Calculated properties

With DFT-PBEsol, we obtain for Mg4O16STe3 [P-43m] (remark: doubtful: the cell and its end members may not have kept one structure) a formation energy referenced to the F-43m phases of MgSO4 and MgTeO4 of 9.155 meV atom⁻¹.